| compound | case | functional | remark | ground-state intrinsic atomic orbital (IAO) charge on the carbon atom [e] |
|---|---|---|---|---|
| nitrided SiO2 on the polar faces of 4H-SiC | C atom (bonded to 1 H at 1.09 Å and 3 Si at 1.87 to 1.92 Å; 0.9 Å into the 4H-SiC from the interface at the C face (000-1) of 4H-SiC) in a stack | DFT-HSE06 | one small model of the interface | -0.97 |